Compound  Symmetry  Case  Theory  Hole mass (harmonic mean over directions) [m_e]
W3S5Te  Cm  freestanding sheet, layer count 2  PBE+D3(BJ)  1.469